Computed values

| crystal | space group | system | functional | remark | result | measured |
|---|---|---|---|---|---|---|
| ordered Si0.5Ge0.25Sn0.25 | P3m1 | (11-20) slab, 4.1 Å film, hydrogen-capped | GGA-PBEsol | - | slab thickness between the outermost non-H nuclei 2.099 Å; d_min (non-H atoms only) 2.352 Å | - |
| PdCuSi3Ge | R3m | - | r²SCAN+rVV10 | doubtful: the cell and its end members may not have kept one structure | mixing energy relative to PdCuSi4 and PdCuGe4 in the R-3m structure 17.77 meV/atom | - |
| NbSiC2 | P6_3mc | (11-20) slab, 6.4 Å film | GGA-PBEsol | - | EA 3.69 eV | - |
| HfNbCN | P-6m2 | (11-20) surface, 5.6 Å film | GGA-PBEsol | - | average nearest-neighbor distance 2.100 Å; extent of the slab's atomic coordinates along the surface normal 3.966 Å; shortest interatomic contact 2.086 Å | - |
| zincblende CdTe | F-43m | - | MACE-MPA-0 (machine-learned potential) | - | bulk modulus B0 33 GPa | bulk modulus 42 GPa (cubic ZnS type, mean cation polyhedral modulus, equals crystal's by symmetry) |
| MgSiO3 | C2/m | - | GGA-PBE | - | shortest interatomic contact 1.604 Å | - |
| MgCdZn8Se10 | Pm | - | GGA-PBEsol | - | hole conductivity effective mass (directional harmonic mean) 0.260 m_0; mixing energy relative to CdZn4Se5 and MgZn4Se5 in the Cm structure -0.653 meV/atom | - |
| ThCr2Si2-type YIr2Si2 | - | neutral Y vacancy, 25-atom cell, from the pure elements | r²SCAN | - | defect formation energy 4.43 eV | - |
| WMoC | P21212 | P substituting for C (next to 2 Mo and 4 W), 25% P | GGA-PBEsol | doubtful: the average over energy may be far from the value at the Fermi level itself, and can even change the other way | near-Fermi-level density of states (DOS, window half-width ≈ 0.4 eV) 0.561 states/eV per atom | - |
| Hf2Mo2CN | Cmmm | - | GGA-PBEsol | - | near-Fermi-level density of states (DOS, window half-width ≈ 0.4 eV) 0.599 states/eV per atom | - |
| Zn2STe | P3m1 | - | GGA-PBEsol | - | lattice parameter a 4.036 Å; c-axis length 6.644 Å | - |
| ordered Sn0.5Si0.5 | Pmma | - | GGA-PBE | - | atomic volume 27.5 A^3/atom | - |
| α-TiBr3 | - | two-dimensional (2D) nanosheet, 1 layer | PBE+D3(BJ) | - | WF 4.96 eV | - |
| VSe2 | - | two-dimensional (2D) nanosheet, under +1.5% of biaxial strain in its plane | r²SCAN | not the ground state | near-Fermi-level density of states (DOS, window half-width ≈ 0.4 eV) 0.473 states/eV per atom; spin polarisation in the vicinity of the Fermi level 58.41 %; maximum spin magnetic moment on a single atom 1.226 Bohr magnetons | - |
| Co3Pt3Ni2 | R3m | Cu dopant on a Pt site (next to 3 Ni and 9 Pt), 16.7% Cu | GGA-PBE | - | lattice parameter a 2.655 Å; c-axis length 50.44 Å; avg. dopant–NN distance (12 neighbors) 2.635 Å; ΔV/V (per-atom volumes) -1.852 % | - |
| Mg2SnPbO4 | I4mm | - | PBE+D3(BJ) | doubtful: the cell and its end members may not have kept one structure | mixing energy relative to Sn3PbO4 and Mg3PbO4 in the I4mm structure 21.56 meV/atom | - |